DFT results

[DFT (r2SCAN)] Mn8 Nb3 Si1 (space group P3m1), neutral point defect v_Nb (next to 12 Mn and 4 Nb), 36-atom cell, chemical potentials of the pure elements (remark: doubtful): formation energy = 3.66 eV
[PET-OMAD-S (machine-learned potential)] Hf2 Ir1 N1 Zr1 (space group Cmcm), point defect Ru_Ir, site fraction 1/6: substitution energy = 0.87 eV
[hybrid DFT (HSE06)] Mo3Pd13 (space group Amm2), neutral Pd-on-Mo antisite (next to 1 Mo and 11 Pd), 32-atom cell, Mo-rich (remark: doubtful: it includes the strain energy of another functional's geometry): formation energy = -0.05 eV
[hybrid DFT (HSE06)] ZrNbCGe (space group P-3m1), (11-20) surface, 6.5 Å film (remark: doubtful: it includes the strain energy of another functional's geometry): specific surface energy = 2.31 J/m²